Compound & Symmetry & expt. & Functional & Remark & Result \\
\hline
Fe$_{3}$C (triiron carbide) & Pnma, orthorhombic & formation enthalpy 25.1 kJ/mol (298 K) & DFT-r2SCAN & doubtful: it includes the strain energy of another functional's geometry & ΔH$_{f}$ 0.17 eV/atom \\
Pd$_{2}$PTe$_{3}$ & P$\bar{3}$m1, trigonal & - & DFT-r2SCAN & - & near-Fermi-level density of states (DOS, window half-width ≈ 0.4 eV) 0.416 states/eV per atom \\